crystal & space group & system & functional & remark & result \\
\hline
Cu–Pb pair (neutral atoms, isolated) & - & lowest-energy electronic state found & scalar-relativistic r2SCAN & - & highest occupied molecular orbital energy at a separation of 0.35 Å -2.15 eV; highest occupied molecular orbital energy at a separation of 0.4 Å -3.25 eV; highest occupied molecular orbital energy at a separation of 0.45 Å -3.89 eV; highest occupied molecular orbital energy at a separation of 0.5 Å -3.77 eV; highest occupied molecular orbital energy at a separation of 0.6 Å -4.15 eV; highest occupied molecular orbital energy at a separation of 0.7 Å -4.92 eV \\
Al-site Mn at the [001] symmetric tilt Σ5 (310) boundary in the L1₂ intermetallic Al3Sc & - & replacing the least crowded aluminum atom, one solute atom for every 1.06 nm² & r2SCAN meta-GGA & not checked against measurements & E_seg relative to a substitutional site in bulk Al3Sc (negative if bound) -0.06 eV \\
amorphous oxide with a metal composition of In:Ga:Zn = 2:1:1 & - & O atom (bonded to 1 In, 1 Ga and 1 Zn at 1.82 to 2.18 Å), no defects, quench #3 & r2SCAN with semicore states & such values missed their lab check; a learned potential made the glass; the sign means little, as η is near 1 & NQCC C_Q for ¹⁷O -3.56 MHz \\
dried non-crystalline SiO2 with strained, surface-exposed Si and free OH at an areal density of 1.4 nm⁻² & - & C atom (bonded to 3 H and C; C-C 1.48 Å) of intact adsorbed acetone, adsorbate coverage of 0.69 per nm² & PBEsol ΔSCF on r2SCAN+rVV10 geometries & its lab check passed, but had no case like this; one small patch, and a learned potential made the glass; the surface is metastable, as it has a lower form; at best metastable, as a reacted form is lower; less sure, as electrons probably drifted into a level that the hole pulls down & C 1s binding energy (referenced to the vacuum level of the adsorbate-free surface, calibrated to one measured line) 292.47 eV \\
gas-phase dissociation Al(OMe)2 → Al(OMe) + OCH3 & - & - & CCSD(T)//ωB97X-D3(BJ) & not checked against measurements & bond cleavage energy at 0 K 2.74 eV \\
the Σ17 (223)[1-10] symmetric tilt grain boundary in fcc Al & - & - & r2SCAN meta-GGA & - & shortest Al-Al contact 2.71 Å \\
amorphous oxide with a metal composition of In:Ga:Zn = 3:1:2 & - & O atom (bonded to 3 In and 1 Zn; 3.90 Å from the defect) at an O vacancy (charge +2; the missing O was bonded to 2 In and 2 Zn; nearest metals Zn at 1.9 Å, In at 2.2 Å, In at 2.3 Å, Zn at 2.5 Å and In at 3.6 Å) & r2SCAN meta-GGA & such values missed their lab check; a learned potential made the glass & NQCC C_Q for ¹⁷O -2.60 MHz; electric field gradient asymmetry parameter 0.46 \\
gas-phase reaction Zr(OH)4 → Zr(OH)3 + OH & - & - & a collision-limit estimate on ωB97M-V//PBE0-D3(BJ) & not checked against measurements & maximum possible log10 k∞ at 200 °C, k∞ in s⁻¹ -40.8; maximum possible log10 k∞ at 300 °C, k∞ in s⁻¹ -30.9; maximum possible log10 k∞ at 400 °C, k∞ in s⁻¹ -23.9 \\
the gas-phase dissociative ionization e⁻ + HfClBr → HfCl + Br⁺ + 2 e⁻ & - & - & r2SCAN-D4//ωB97X-D3(BJ) & not checked against measurements; includes a large, rough spin-orbit shift & thermodynamic energy threshold E_thr at 0 K 16.55 eV \\
free-standing HfO2 slab (parent phase: polar orthorhombic Pca21, orientation: (101), cation layers: 8) & - & polar axis c, with 1 × (O²⁻ added on the positive face and O²⁻ taken off on the negative face) per 36 Å² cell & HSE06 on r2SCAN+rVV10 geometries & not checked against measurements; includes the effect of the field from its faces' net charge & slab energy in excess of the bulk crystal divided by the total area of both surfaces 1.870 J/m^2; ΔE_tot w.r.t. the bulk P21/c phase 603.5 meV per cation; energy change ΔE on adding charges to the faces of the bare film, per pair (negative if exothermic) -0.241 eV \\
rutile TiO2 supercell (12 formula units) with 4 Mg and 8 Ta substituting for Ti atoms & - & stress-free P42/mnm cell, most stable atomic arrangement found & r2SCAN+rVV10 & not checked against measurements & mean distance between tantalum and its coordinating neighbours 1.984 Å; shortest Ta–ligand distance 1.974 Å; Ta effective coordination number 6; Δr_max(Ta) from the ideal site 0.01 Å; mean distance between magnesium and its coordinating neighbours 2.082 Å; shortest Mg–ligand distance 2.062 Å \\
W(110) (clean surface) & - & HfCl4 adsorbed on a full inhibitor layer of 1,2,4-triazole (bound by triazole → C2H3N3*; 2.7 per nm²), less one molecule per cell,, surface cell area 1.48 nm² & r2SCAN+rVV10 & - & d(Cl_ads–W_surf), shortest 2.54 Å; d(Hf_ads–W_surf), shortest 2.74 Å; z-position of the precursor Hf relative to the top heavy atom of the undisturbed layer 0.2 Å; sum of the Bader net atomic charges over the adsorbed molecule -0.75 e \\
gas-phase reaction Al(CH3)3 + SiH(NH2)3 → AlH(CH3)2 + Si(CH3)(NH2)3 & - & second reactant: a molecular model of a hydride on nitride; surface modeled: silicon nitride & CCSD(T)//ωB97X-D3(BJ) & not checked against measurements; another of the model's groups binds in the highest saddle, which may lie too low & 298 K activation enthalpy for the singlet channel measured from the separated-reactant asymptote 40.3 kJ mol⁻¹ \\
AlCpCl2 adsorbed on Al/Ir-terminated IrAl(110) & - & - & rev-vdW-DF2 & this method missed its lab check on binding energies & harmonic ΔG_ads at 200 °C, 10 Pa -1.64 eV; harmonic ΔG_ads at 300 °C, 10 Pa -1.33 eV; harmonic ΔG_ads at 400 °C, 10 Pa -1.02 eV \\
wurtzite GaN with 4.17% Mg and 4.17% Zr on the cation sublattice & - & zero external stress, random alloy modelled by one Ga44Mg2Zr2N48 SQS & r2SCAN+rVV10 & not checked against measurements & stiffened longitudinal acoustic velocity along c 7.89 km s⁻¹ \\
wurtzite AlN with 4.17% Be and 4.17% Ge on the cation sublattice & - & zero external stress, random alloy modelled by one Al44Be2Ge2N48 SQS & GGA-PBEsol & the same calculation in HSE06 missed its lab check & theoretical band gap E_g (counting any defect levels) 3.75 eV \\
Li–In pair (neutral atoms, isolated) & - & state: lowest found, energy reference: free atoms & scalar-relativistic MP2 & not checked against measurements & interaction energy at a separation of 0.1 Å 9840.9 eV; interaction energy at a separation of 0.125 Å 6782.9 eV; interaction energy at a separation of 0.15 Å 4934.2 eV; interaction energy at a separation of 0.2 Å 2931.3 eV; interaction energy at a separation of 0.25 Å 1891.5 eV; interaction energy at a separation of 0.3 Å 1260.1 eV \\
amorphous oxide with a metal composition of In:Ga:Zn = 2:1:2 & - & Zn atom (neighbours O at 1.89, 1.91 and 1.98 Å; nearest metal Ga at 2.88 Å; 1.9 Å from the defect) at an O vacancy (charge +1; the missing O was bonded to 1 In, 1 Ga and 1 Zn; nearest metals Ga at 1.7 Å, Zn at 1.9 Å, In at 2.1 Å, Zn at 3.3 Å and In at 3.4 Å) & r2SCAN meta-GGA & not checked against measurements; a learned potential made the glass; the isotropic part lacks core polarization; this form is never the stable one in HSE06 & isotropic HFCC of ⁶⁷Zn 96.0 MHz; ⁶⁷Zn hyperfine tensor eigenvalue closest to zero 85.0 MHz; intermediate-magnitude principal value of the ⁶⁷Zn hyperfine tensor 91.0 MHz; principal ⁶⁷Zn hyperfine coupling constant of largest magnitude 112 MHz \\
dissociative (e,2e) reaction of gas-phase Co(O)H2 leading to atomic O and rearranged CoH2⁺ & - & - & r2SCAN-D4//ωB97X-D3(BJ) & not checked against measurements; the double hybrid and the other functionals disagree; a species has a lower, rearranged form; the neutral has a lower form & thermodynamic energy threshold E_thr at 0 K 11.54 eV \\
Os3Sn7 & Im-3m & r2SCAN-relaxed structure & r2SCAN + Boltzmann transport with a constant mean free path & this method missed its lab check & 295 K Hall concentration (unsigned, from the mean Hall coefficient) 0.591 ×10²² cm⁻³; 295 K Hall mobility per nm of MFP 4.45 cm² V⁻¹ s⁻¹ \\
reaction Ni(iPr-dad)* → Ni(CH3CH(CH2)NCHCHNCH(CH3)CH3)* + H* on Ni-terminated δ-Ni2Si(100) (axes b < a < c) & - & iPr-dad: 1,4-diisopropyl-1,4-diazabutadiene & harmonic transition-state theory on optB88-vdW//rev-vdW-DF2 & the same calculation in rev-vdW-DF2 missed its lab check on barriers & 200 °C forward rate constant, log10(k/s⁻¹) 1.0; 300 °C forward rate constant, log10(k/s⁻¹) 3.1; 400 °C forward rate constant, log10(k/s⁻¹) 4.5; log10(k_rev/s⁻¹) at 300 °C, per site at unit coverages 9.5 \\
otherwise H-covered Si(110) & - & reaction SiCl4(g) → SiCl3* + Cl* (dissociative adsorption) at two bonded surface atoms (bare Si and bare Si), 1.25 nm² cell & HSE06-D3(BJ)//r2SCAN+rVV10 & r2SCAN+rVV10 missed its lab check on barriers & activation barrier from the adsorbed state 0.35 eV; ΔE_TS with reactants at infinite separation as reference -0.17 eV; reverse barrier height E_b,rev 2.30 eV; overall energy barrier (largest rise from any state to a later one) 0.35 eV \\
polar orthorhombic (Pca21) HfO2 with Ce on 37.5% of the cation sites & - & 0 GPa, Hf20Ce12O64 quasirandom supercell, single configuration, single domain, 1-axis on the long axis, 3-axis on the polarization vector as defined from cubic fluorite & r2SCAN meta-GGA & not checked against measurements; the polar phase is strongly distorted & piezoelectric charge constant d31 1.3 pm/V; piezoelectric charge constant d32 0.0 pm/V; piezoelectric charge constant d15 -1.5 pm/V; piezoelectric charge constant d24 9.0 pm/V \\
reaction HMe-amd* → Me-amd* + H* on Ni(111) & - & HMe-amd: N,N'-dimethylacetamidine, Me-amd: N,N'-dimethylacetamidinate & rev-vdW-DF2 & not checked against measurements & energy change of the surface reaction, each species adsorbed on its own -0.28 eV \\